Calculated properties

Calculations on the reaction Si-O + NH3 → Si-NH2 + H-O of one molecule with one Si-O bond in La2Si2O7 in non-crystalline form (at one 1.61 Å bond picked as typical, with the attacked Si bonded to 4 O, and the leaving O to 1 Si and 2 La at angles of 95° and 139° to the bond) with transition-state theory on r²SCAN+rVV10 (remark: not checked against measurements; a learned potential made the glass; other bonds change too; the search is unsure in glasses with a metal; the attacked bond doesn't fully break; no tunnelling or back reaction) yield a log10 of the rate per bond in s⁻¹ (in equilibrium with the gas at 1 bar, 400 °C) of -11.6 and a log10 of the rate per bond in s⁻¹ (in equilibrium with the gas at 1 bar, 900 °C) of -4.4.
With transition-state theory on r²SCAN+rVV10, we obtain for the reaction Hf-O + CH3OH → Hf-OCH3 + H-O of one molecule with one Hf-O bond in HfSiO4 in non-crystalline form (at one 2.02 Å bond picked as typical, with the attacked Hf bonded to 6 O, and the leaving O to 3 Hf at angles of 113° and 147° to the bond) (remark: not checked against measurements; a learned potential made the glass; other bonds change too; may be several orders of magnitude too high; the search is unsure in glasses with a metal; the attacked bond doesn't fully break; no tunnelling or back reaction) a log10 of the rate per bond in s⁻¹ (in equilibrium with the gas at 1 bar, 25 °C) of -11.9.
With transition-state theory on r²SCAN+rVV10, we obtain for the reaction Sn-O + H2O → Sn-OH + H-O of one molecule with one Sn-O bond in SnO2 in non-crystalline form (at one 2.04 Å bond picked as typical, with the attacked Sn bonded to 7 O, and the leaving O to 3 Sn at angles of 109° and 133° to the bond) (remark: not checked against measurements; a learned potential made the glass; other bonds change too; may be several orders of magnitude too high; the search is unsure in glasses with a metal; rough, as the saddle's unstable mode wasn't resolved; no tunnelling or back reaction) a log10 of the rate per bond in s⁻¹ (in equilibrium with the gas at 1 bar, 25 °C) of -34.9.